DFT (PBEsol) predicts that Sc2InAl3N6 (P-3m1) (+1.6% biaxial strain in the (0001) plane) (remark: without LO-TO splitting) has a highest phonon wavenumber at q = 0 (without LO–TO splitting) of 712 cm^-1.